DFT results

crystal & system & functional & remark & result \\
\hline
conversion of SiH$_4$* + Br* to SiH$_3$* + HBr* on the Si termination of C49-TiSi$_2$(021) (cell axes a < c < b) & - & RPBE//rev-vdW-DF2 & not checked against measurements & reaction energy (each species adsorbed separately) 0.39 eV \\
SiClI$_2$* dissociation to SiClI* and I* on Mo/Si-terminated t-MoSi$_2$(110) & - & r2SCAN+rVV10//rev-vdW-DF2 & not checked against measurements & reaction energy (each species adsorbed separately) 0.17 eV \\
dried amorphous SiO$_2$ with 1.4 × 10¹⁴ free OH/cm² and strained, exposed surface Si & reaction Ru(tmm)(CO)3 → Ru(tmm)(CO)2* + CO (Ru(tmm)(CO)3 = tricarbonyl(trimethylenemethane)ruthenium), surface cell area 1.45 nm² & r2SCAN+rVV10 & not checked against measurements; one patch of a glass that a learned potential made; the slab has a lower form & reaction energy (from the separated reactants to the adsorbed products) 0.76 eV; reaction energy (from the separated reactants to the separated products) 0.91 eV; desorption energy of the gaseous product 0.16 eV \\
the reaction Mo(CH2CHCH2)4* + H* → Mo(CH2CHCH2)3* + CH3CHCH2* on Mo(110) & - & rev-vdW-DF2 & this method puts whole depositions too far uphill & reaction energy (each species adsorbed separately) -3.68 eV \\
surface step Si$_2$H$_6$* + Cl* → SiH$_3$SiH$_2$* + HCl* on the Ni/Si-terminated (111) face of NiSi & - & rev-vdW-DF2 & not checked against measurements & reaction energy (each species adsorbed separately) 0.63 eV \\
otherwise unpassivated AlN(10$\bar{1}$0) surface & reaction Cl* + H* → HCl(g) (recombinative desorption) at two bonded surface atoms (Al-Cl and N-H), 1.23 nm² supercell & rev-vdW-DF2//r2SCAN+rVV10 & not checked against measurements & reaction energy (to the separated products) 3.25 eV \\
the reaction vtms* → Si(CH3)3* + CH2CH* on Al-terminated θ-CuAl2(001) & vtms: vinyltrimethylsilane, SiC5H12 & optB88-vdW//rev-vdW-DF2 & not checked against measurements & reaction energy (each species adsorbed separately) -0.07 eV \\
reaction hfac* + O* → CF3C(O)CC(CF3)O* + OH* on Ir(111) & hfac: hexafluoroacetylacetonate & r2SCAN+rVV10//rev-vdW-DF2 & not checked against measurements & reaction energy (each species adsorbed separately) 0.23 eV \\
the reaction AlH(CH3)2* → Al(CH3)2* + H* on Al/Co-terminated CoAl(110) & - & RPBE//rev-vdW-DF2 & this method puts whole depositions too far uphill & reaction energy (each species adsorbed separately) -0.04 eV \\
splitting of surface-bound AlH(Me-amd) into AlH and Me-amd adsorbates on the (111) face of rhodium & Me-amd: N,N'-dimethylacetamidinate & rev-vdW-DF2 & this method puts whole depositions too far uphill & reaction energy (each species adsorbed separately) 0.69 eV \\
the reaction SiI* + H* → HI* + Si* on Si-terminated Mo3Si(110) & - & r2SCAN+rVV10//rev-vdW-DF2 & not checked against measurements & reaction energy (each species adsorbed separately) 0.69 eV \\
bare Cu(111) slab & reaction [C2F3O2]* + Ru(tmm)(CO)3 → [C2F3O2]Ru(tmm)(CO)2* + CO (Ru(tmm)(CO)3 = tricarbonyl(trimethylenemethane)ruthenium) at a full inhibitor layer of CF3COOH (bound by CF3COOH → C2O2F3* + ½ H2; 6.1 per nm²), less one molecule per cell,, surface cell area 1.48 nm² & rev-vdW-DF2//r2SCAN+rVV10 & not checked against measurements & reaction energy (from the separated reactants to the adsorbed products) 2.01 eV; reaction energy (from the separated reactants to the separated products) 2.03 eV \\
a-TiO$_2$ & reaction Ti-O + HF → Ti-F + H-O of one molecule with one Ti-O bond, at a typical 2.17 Å bond making Ti–O–Ti angles of 102° and 112°, target Ti bonded to 6 O, leaving O to 3 Ti & rev-vdW-DF2 on r2SCAN+rVV10 geometries & the same calculation in r2SCAN+rVV10 missed its lab check on reaction energies; a learned potential made the glass; other bonds change too; the search is unsure in glasses with a metal; the molecule splits at another bond first; the attacked bond doesn't fully break & reaction energy (from the free gas and the empty glass, negative if favourable) 0.37 eV \\
MoNCl$_2$* dissociation to MoNCl* and Cl* on the Mo/N termination of β-Mo$_2$N(001) & - & rev-vdW-DF2 & this method puts whole depositions too far uphill & reaction energy (each species adsorbed separately) -0.22 eV \\
(110)-oriented silicon in which every top surface atom carries one H atom & etch step (*Si)SiCl3 → *SiCl + SiCl2(g) (SiCl2 leaving; once the site has reacted with 2 HCl), cell area 1.25 nm² & r2SCAN+rVV10 & this method missed its lab check on desorption; may include the relief of strain in an etched pit & reaction energy (to the separated products) -0.28 eV \\
H-terminated Si(001)-(2×1) apart from the reaction site, with one subsurface P atom directly below the reaction site & reaction Ge2H6(g) → GeH3* + GeH3* (dissociative adsorption) at the two atoms of one dimer (bare Si and bare Si), 2.36 nm² supercell & HSE06-D3(BJ)//r2SCAN+rVV10 & not checked against measurements; its electronic state is in doubt & reaction energy (from the separated reactants to the product) -1.90 eV \\
the reaction SiIN(CH3)2* → N(CH3)2* + SiI* on Si-terminated TiSi(210) (axes b < c < a) & - & RPBE//rev-vdW-DF2 & not checked against measurements & reaction energy (each species adsorbed separately) 0.55 eV \\
the reaction CH3C(CH)C(CH3)CHO* → CH3C(C)C(CH3)CHO* + H* on Ru(10-15) & - & r2SCAN+rVV10//rev-vdW-DF2 & not checked against measurements & reaction energy (each species adsorbed separately) -0.74 eV \\
surface reaction SiCl$_3$CH$_3$(a) → SiCl$_2$CH$_3$(a) + Cl(a) on the Si termination of HfSi(210) (unit cell axes b < c < a) & - & r2SCAN+rVV10//rev-vdW-DF2 & not checked against measurements & reaction energy (each species adsorbed separately) -1.79 eV \\
β-phase Si$_3$N$_4$(0001) with mixed surface termination, 6.0 NH$_2$ plus 6.0 NH per nm² & etch step (*N)2Si(OH)2 + H2O(g) → (*N)Si(OH)3 + *NH (H2O breaking the Si-N back bond; once the site has reacted with 1 H2O; the site also has a dative bond to *NH2), 1.50 nm² supercell & HSE06-D3(BJ)//r2SCAN+rVV10 & not checked against measurements; other bonds change too & reaction energy (from the separated reactants to the product) -1.20 eV; reaction energy (from the separated reactants to the product, at the best site found) -1.47 eV \\
fluorinated monoclinic HfO2(-111), with 18.3 F per nm² & etch step *HfF4 + *O + HF(g) + H2O(g) → *HfF4-F + *O-H + H2O(g) (HF splitting its H-F bond over HfF4 and O, with H2O as the proton's relay), at a site where one Hf atom starts bonded to O at 1.96, O at 1.98, O at 2.22, F at 2.01, F at 2.05, F at 2.14, F at 2.34 Å, 1.31 nm² cell & r2SCAN+rVV10 & not checked against measurements; other bonds change too; the surface is metastable, as it has a lower form & reaction energy (from the separated reactants to the separated products) 0.45 eV; reaction energy (from the separated reactants to the separated products, at the best site found) -0.11 eV \\
dissociation of adsorbed Al(CH$_3$CH(CH$_2$)CH$_3$)3Cl into adsorbed Al(CH$_3$CH(CH$_2$)CH$_3$)3 and Cl on Al-terminated RuAl(100) & - & r2SCAN+rVV10//rev-vdW-DF2 & this method puts whole depositions too far uphill & reaction energy (each species adsorbed separately) 0.06 eV \\
a-InGaZnO$_4$ surface, no adsorbates & etch step *GaF2 + HF(g) → *GaF2-F + H (on 1 O) (HF splitting its H-F bond; once the site has reacted with 2 HF), 1.16 nm² supercell & RPBE//r2SCAN+rVV10 & not checked against measurements; a surface atom is also pulled from its site; one patch of a glass that a learned potential made; other bonds change too; the product isn't quite the equation's & reaction energy (from the separated reactants to the product) -0.63 eV \\
Al(N(CH$_3$)$_2$)3F* → Al(N(CH$_3$)$_2$)2F* + N(CH$_3$)$_2$* on the Al-terminated Al$_3$Ta(110) surface & - & RPBE//rev-vdW-DF2 & this method puts whole depositions too far uphill & reaction energy (each species adsorbed separately) -1.20 eV \\
elementary step SiCl$_3$CH$_3$* → CH$_3$* + SiCl$_3$* on Si-terminated IrSi(011) (b < a < c setting) & - & optB88-vdW//rev-vdW-DF2 & not checked against measurements & reaction energy (each species adsorbed separately) -1.18 eV \\
Ni(CO)* → Ni* + CO* on the Ni(111) surface & - & r2SCAN+rVV10//rev-vdW-DF2 & this method puts whole depositions too far uphill & reaction energy (each species adsorbed separately) 0.11 eV \\
otherwise H-covered Si(001)-2×1 & reaction SnH3* + H* → SnH2* + H2(g) (elimination from an adsorbed fragment; the group's H leaves with the other site's H) at neighbouring atoms of two dimers in one row (Ge-SnH3 and Ge-H), 2.36 nm² cell & rev-vdW-DF2//r2SCAN+rVV10 & not checked against measurements & reaction energy (to the separated products, at the best site found) 0.32 eV \\
the reaction SiF2I* → SiFI* + F* on Si-terminated tetragonal WSi2(112) & - & RPBE//rev-vdW-DF2 & not checked against measurements & reaction energy (each species adsorbed separately) -0.12 eV \\
reaction Al(N(CH3)2)(MeCp)* → Al(MeCp)* + N(CH3)2* on Al/Sc-terminated Al3Sc(111) & - & optB88-vdW//rev-vdW-DF2 & this method puts whole depositions too far uphill & reaction energy (each species adsorbed separately) 0.28 eV \\
amorphous SiCN:H with a hydrogen content of 39 at.% (simulation cell Si$_{36}$N$_{22}$C$_{28}$H$_{54}$) & reaction Si-H + H2 → Si-H + H2 of one molecule with one Si-H bond, attack at Si bearing 1 H and 3 C, leaving H attached to 1 Si, at one 1.48 Å bond selected for a low-energy TS & rev-vdW-DF2 on r2SCAN+rVV10 geometries & the same calculation in r2SCAN+rVV10 missed its lab check on reaction energies; the glass is a bond-switching model; an exchange, so it measures only a rearrangement of the glass & reaction energy (from the free gas and the empty glass, with the by-product removed to the gas, negative if favourable) 0.00 eV \\
I transfer from Al(CH$_3$CH(CH$_2$)CH$_3$)2I* to the Al-terminated γ-TiAl(110) surface to give Al(CH$_3$CH(CH$_2$)CH$_3$)2* and I* & - & r2SCAN+rVV10//rev-vdW-DF2 & this method puts whole depositions too far uphill; the slab's lower magnetic state isn't used & reaction energy (each species adsorbed separately) -0.04 eV \\
the reaction SiCl3OC(CH3)(CHC(CH3)(O))* → SiCl2OC(CH3)(CHC(CH3)(O))* + Cl* on Si-terminated CoSi2(111) & - & r2SCAN+rVV10//rev-vdW-DF2 & not checked against measurements; a lower, chelated state may have been missed & reaction energy (each species adsorbed separately) -1.03 eV \\